Calculated properties

When intermetallic CuAuSn (space group F-43m) (constrained to the CuInSn lattice) is calculated with DFT-HSE06, the density of states within about 0.2 eV of the Fermi level is 0.323 states/eV per atom and the mean Fermi velocity is 13.21 10⁵ m/s. We ran DFT-HSE06 on MoIr5 (space group Cmmm) and found that its density of states within about 0.2 eV of the Fermi level is 0.484 states/eV per atom, its shear modulus (Hill average) is 239.7 GPa, its Young's modulus (Hill average) is 594.3 GPa, its Poisson's ratio (Hill average) is 0.240, its longitudinal speed of sound in a polycrystal is 5.819 km/s and its transverse speed of sound in a polycrystal is 3.405 km/s. When Ag2CdGeSeSTe2 (space group Cm) is calculated with rev-vdW-DF2, the density of states within about 0.2 eV of the Fermi level is 0.090 states/eV per atom. When intermetallic PtPb2 (space group Fm-3m) is calculated with LDA+SOC, the density of states within about 0.2 eV of the Fermi level is 0.470 states/eV per atom, the mean Fermi velocity is 7.536 10⁵ m/s, the shear modulus (Hill average) is 19.25 GPa, the Young's modulus (Hill average) is 54.00 GPa, the elastic constant C11 is 134.7 GPa and the elastic constant C12 is 71.16 GPa. When titanium vanadium molybdenum carbide (TiV3Mo2C3) (space group P3m1) is calculated with DFT-HSE06, the density of states within about 0.2 eV of the Fermi level is 0.404 states/eV per atom. When TiMo2Ru3 (space group P4/mmm) is calculated with DFT (LDA), the density of states within about 0.2 eV of the Fermi level is 0.865 states/eV per atom. When Sc3Ru2Tl (space group P4/mmm) (on the lattice of Sc3Ru2Al) is calculated with DFT-r2SCAN, the density of states within about 0.2 eV of the Fermi level is 0.390 states/eV per atom. We ran PBEsol+SOC on BaCu3O4 (space group Cmmm) (+4.5% uniaxial strain along [001]) and found that its density of states within about 0.2 eV of the Fermi level is 0.339 states/eV per atom, its largest spin moment on one atom is 0.190 μB and its largest orbital moment on one atom, in size is 0.035 μB. When Ag4CuNCl2 (space group Immm) is calculated with AM05, the density of states within about 0.2 eV of the Fermi level is 0.129 states/eV per atom. When hexagonal zirconium monoxide (under uniaxial strain of +1.6% in the [1-100] direction, other dimensions fixed) is calculated with DFT-PBEsol, the density of states within about 0.2 eV of the Fermi level is 0.061 states/eV per atom, the energy relative to the unstrained cell is 3.593 meV/atom and the uniaxial stress, positive in tension is 5.497 GPa. We ran SOGGA on scandium gallium oxide (Sc3GaO) (space group P6_3/mmc) (remark: doubtful: the average over energy may be far from the value at the Fermi level itself, and can even change the other way) and found that its density of states within about 0.2 eV of the Fermi level is 1.026 states/eV per atom. We ran DFT-r2SCAN on Pd7Au (space group Fm-3m) and found that its density of states within about 0.2 eV of the Fermi level is 1.656 states/eV per atom.